Crystal	Symmetry	Case	Functional	Remark	Result
YPdGa₂Al₄	No. 123	neutral interstitial gallium, 32-atom simulation cell	MS1	-	near-Fermi-level density of states (DOS, window half-width ≈ 0.4 eV) 0.245 states/eV per atom
LiCaCoH₆ (110)	No. 216	9.4 Å thick layer	PBEsol	-	E_surf 0.62 J/m2
Ni2B2ClF9	P1	close pair	r²SCAN	not the ground state	shortest Cl···Cl pair distance d_min 2.885 Å
CaLaPdAg	No. 6	-	PBEsol	-	near-Fermi-level density of states (DOS, window half-width ≈ 0.4 eV) 0.691 states/eV per atom; isotropic shear modulus μ (Hill approximation) 20.46 GPa; Young's modulus E in the Hill approximation 54.77 GPa; ν (Hill average) 0.339; polycrystalline longitudinal elastic wave velocity v_l 3.584 km s⁻¹; v_t (polycrystal) 1.771 km s⁻¹
AuCuZn2	Pmmn	(100) surface, 11.0 Å film	r²SCAN	-	mean NN distance 2.638 Å; slab thickness d between the centres of the outermost atoms 9.034 Å; minimum nearest-neighbour distance 2.616 Å
Ag₆Al	-	film with its surfaces parallel to the (101) planes, ≈9-Å-thick layer, film plane {771} in the underlying cubic frame, outermost Ag exchanged for Cu	HSE06	-	work function φ 4.11 eV
Pb₃Sn₃SeTe₅ (110)	No. 10	7.7 Å thick layer	LDA	doubtful: it includes the strain energy of another functional's geometry	E_surf 0.47 J/m2
CoSi	Pnma	-	PBEsol	-	volume 11.3 Å³ per atom
Ta₅Pd (100)	No. 65	9.2 Å thick layer	r²SCAN-L	-	theoretical energy band gap 0.00 eV
HfZr₅N₆	No. 187	substitutional lead on the zirconium site (site 1 of 3), 1 out of 20	PET-OMAD-S (machine-learned potential)	-	substitution energy 6.93 eV
CrIr₂Rh	No. 38	neutral hydrogen interstitial, 32-atom simulation cell	r²SCAN	-	near-Fermi-level density of states (DOS, window half-width ≈ 0.4 eV) 0.870 states/eV per atom; spin polarisation near the Fermi level 32.21 %; net magnetic moment of the simulation cell (spin only) 9.142 μB; maximum local spin moment 2.301 μB
scheelite HfGeO₄ (101)	-	4.4 Å thick layer	HSE06	-	theoretical E_g (direct) 5.313 eV